Ordered Cd-for-W substitution (1 per 16 W sites) in tungsten (W) [#229] (neutral W15Cd supercell, space group Pm-3m, uniaxial tension along [100], transverse stresses relaxed) was studied in r2SCAN meta-GGA, where its transverse strain (along [010], at 15% tensile strain) equals -4.9 %, its transverse strain (along [010], at 17.5% tensile strain) equals -5.8 %, its transverse strain (along [010], at 18.8% tensile strain) equals -6.3 % and its transverse strain (along [010], at 20% tensile strain) equals -6.9 %.